{"formula": "ordered Ga0.75Al0.25As", "sg": "P3m1", "case": "+1% biaxial strain in the (0001) plane", "xc": "SevenNet-0 (machine-learned potential)", "atomic volume [Å^3/atom]": 24.1}
{"formula": "GaAl2P2As", "sg": "Cm", "xc": "DFT (PBEsol)", "formation enthalpy [eV per atom]": -0.47}
{"formula": "Sr3B2V3O12", "sg": "P-62m", "xc": "PBE+U", "cell parameter a [Å]": 8.749, "unit-cell edge length c [Å]": 3.713}
{"formula": "RuCo2NiSi8", "sg": "C2/m", "xc": "SevenNet-0 (machine-learned potential)", "wavenumber of the lowest-lying optical phonon at the Brillouin zone centre (negative if imaginary) [cm-1]": -38.23}
{"formula": "TiSnS4", "sg": "C2/m", "case": "on the lattice of HfSnS4", "xc": "DFT (PBEsol)", "D(E) averaged from about 0.2 eV below to about 0.2 eV above EF [states/eV per atom]": 0.191}
{"formula": "Fe7Co", "sg": "Cmmm", "xc": "DFT (PBEsol)", "calculated E_gap [eV]": 0.00}
{"formula": "PbGeSi2O8", "sg": "C2", "xc": "HSE06@PBE", "calculated Eg^dir [eV]": 3.728}
{"formula": "ordered AlP0.25As0.75", "sg": "Cm", "case": "Cm order with 46% unlike pairs", "xc": "DFT (PBE)", "density [g/cm3]": 3.306, "mean nearest-neighbor separation [Å]": 2.432, "cell parameter a [Å]": 13.90, "b [Å]": 8.025, "unit-cell edge length c [Å]": 6.948, "β (conventional cell) [°]": 109.5}